First-principles data

reaction Ru(cymene)(chd)(g) + 16 NH3(g) → Ru(s) + 16 HCN(g) + 27 H2(g), chd: 1,3-cyclohexadiene, cymene: p-cymene
functional: RPBE//rev-vdW-DF2
remark: this method missed its lab check, putting depositions too far uphill
reaction energy (electronic): 32.87 eV
Δ$_r$G at 200 °C, p$_i$ = 1 bar for every gas: 9.79 eV
Δ$_r$G at 300 °C, p$_i$ = 1 bar for every gas: 6.29 eV
Δ$_r$G at 400 °C, p$_i$ = 1 bar for every gas: 2.72 eV

reaction MoCl4(g) + N2H4(g) → Mo(s) + N2(g) + 4 HCl(g)
functional: optB88-vdW//rev-vdW-DF2
remark: this method missed its lab check, putting depositions too far uphill
reaction energy (electronic): 0.46 eV
Δ$_r$G at 200 °C, p$_i$ = 1 bar for every gas: -1.78 eV
Δ$_r$G at 300 °C, p$_i$ = 1 bar for every gas: -2.15 eV
Δ$_r$G at 400 °C, p$_i$ = 1 bar for every gas: -2.52 eV

reaction Rh(Me-amd)(CO)2(g) + 2 NH3(g) → Rh(s) + 4 HCN(g) + 2 CO(g) + 11/2 H2(g), Me-amd: N,N'-dimethylacetamidinate
functional: r2SCAN+rVV10//rev-vdW-DF2
remark: this method missed its lab check, putting depositions too far uphill
reaction energy (electronic): 10.10 eV
Δ$_r$G at 200 °C, p$_i$ = 1 bar for every gas: 3.15 eV
Δ$_r$G at 300 °C, p$_i$ = 1 bar for every gas: 2.01 eV
Δ$_r$G at 400 °C, p$_i$ = 1 bar for every gas: 0.86 eV

reaction Ir(C2H4)2(acac)(g) + 3 (CH3)2NNH2(g) → Ir(s) + 3 CH3NCH2(g) + 2 C2H4(g) + 3 HCN(g) + 2 CO(g) + 13/2 H2(g), acac: acetylacetonate
functional: rev-vdW-DF2
remark: this method missed its lab check, putting depositions too far uphill
reaction energy (electronic): 8.47 eV
Δ$_r$G at 200 °C, p$_i$ = 1 bar for every gas: -2.27 eV
Δ$_r$G at 300 °C, p$_i$ = 1 bar for every gas: -4.08 eV
Δ$_r$G at 400 °C, p$_i$ = 1 bar for every gas: -5.91 eV